## amorphous SiO₂ with 4.1 OH groups/nm², C atom (in C2H6NSi; bonded to 2 H, N and Si) of the adsorbed product of the step O-SiH(NMe2)2* → O-SiH(NMeCH2)* + HNMe2 (earlier: SiH(NMe2)3 binds at O-H and loses NMe2 as HNMe2), 0.69 nm⁻² coverage
r2SCAN+rVV10 results
remark: one small patch, and a learned potential made the glass; the surface is metastable, as it has a lower form; the product may have lower forms
d(C–H): 1.09 Å
d(C–N): 1.54 Å
d(C–Si): 1.81 Å
perpendicular height above the outermost heavy atom of the adsorbate-free substrate: 1.5 Å